Computed values

Q: What does transition-state theory on rev-vdW-DF2//r²SCAN+rVV10 give for the reaction [C2HN3]H* + RuO4 → [C2HN3]ORuO2(OH)* at a full inhibitor layer of 1,2,4-triazole (bound by triazole + OH* → C2H2N3* + H2O; 3.4 per nm²) on a-SiO2 with an OH site density of 4.1 sites/nm² (1.45 nm² supercell, gas pressure 10 Pa) (remark: not checked against measurements; one patch of a glass that a learned potential made; the slab has a lower form; with estimated vibrations)?
A: The Arrhenius activation energy of the reaction from the adsorbed state (250 °C) is 0.97 eV, the log10 of the rate constant of the reaction from the adsorbed state in s⁻¹ (250 °C) is 2.3, the log10 of the reverse rate constant in s⁻¹ (250 °C) is -5.8 and the log10 of the reaction probability per collision (250 °C) is -10.6.

Q: What does transition-state theory on optB88-vdW//r²SCAN+rVV10 give for the reaction N-H* + HfCp(NMe2)3 → N-Hf(C5H5)(NMe2)2* + HNMe2 (HfCp(NMe2)3 = (cyclopentadienyl)tris(dimethylamido)hafnium) at a full inhibitor layer of benzenethiol (bound by PhSH + NH2* → C6H5S* + NH3; 3.4 per nm²), less one molecule per cell, on non-crystalline Si3N4 with 4.3 surface NH2 and 4.3 surface NH per square nanometer (1.16 nm² supercell, gas pressure 10 Pa) (remark: not checked against measurements; its edge-sharing tetrahedra may be unusually reactive; one patch of a glass that a learned potential made; the slab has a lower form; with estimated vibrations)?
A: The Arrhenius activation energy of the reaction from the adsorbed state (250 °C) is 1.79 eV, the log10 of the rate constant of the reaction from the adsorbed state in s⁻¹ (250 °C) is -7.4, the log10 of the reverse rate constant in s⁻¹ (250 °C) is 12.3 and the log10 of the reaction probability per collision (250 °C) is -16.6.